Computed values

PET-OMAD-S (machine-learned potential) predicts that HfZrV2W2 (Pmma) has a volume of 16.9 Å³ per atom.